DFT results

RuVTe3 (space group #11) / r2SCAN+rVV10 / net moment per magnetic atom from an unconstrained noncollinear calculation: 0.00 μ_B
Fe2GeO4 (space group Fd-3m) / r2SCAN+U / net moment per magnetic atom from an unconstrained noncollinear calculation: 0.00 μ_B
CaMoO3 (space group Pnma) / r2SCAN+U / net moment per magnetic atom from an unconstrained noncollinear calculation: 0.00 μ_B